Calculations on Al₈AsPSb₆ [#38] with PBEsol+SOC (remark: doubtful: it includes the strain energy of another functional's geometry) yield an energy of mixing ΔE_mix (reference states: Al₄PSb₃ and Al₄AsSb₃, both in space group Pmm2) of 0.231 meV/atom.